trigonal HfS2Se2Sn (space group P3m1) | PBE+D3(BJ) | volume 23.5 Å³/atom